First-principles data

compound & case & method & remark & log10 of the forward rate constant in s⁻¹ (200 °C) & log10 of the forward rate constant in s⁻¹ (300 °C) & log10 of the forward rate constant in s⁻¹ (400 °C) \\
\hline
reaction Mo((CH3)3CN)2Cl2* → Mo(CH3C(CH2)(CH3)N)((CH3)3CN)Cl2* + H* on Mo(110) precovered with 9.1 NH per nm² & 1.75 nm² cell & harmonic transition-state theory on r2SCAN+rVV10//rev-vdW-DF2 & the same calculation in rev-vdW-DF2 missed its lab check on clean surfaces' barriers; the layer rearranges into a higher form than its reference, and a lower one may exist; the layer has a lower arrangement that the search missed; may be too fast, as any rise to the separated fragments isn't counted & 3.6 & 5.2 & 6.4 \\
the reaction Ir(acac)3* → Ir(acac)2* + acac* on Ir(111) precovered with 3.7 CH3 per nm² & 1.61 nm² cell, acac: acetylacetonate & harmonic transition-state theory on r2SCAN+rVV10//rev-vdW-DF2 & the same calculation in rev-vdW-DF2 missed its lab check on clean surfaces' barriers; DFT didn't follow the whole path; may be too fast, as any rise to the separated fragments isn't counted & -2.2 & 0.6 & 2.5 \\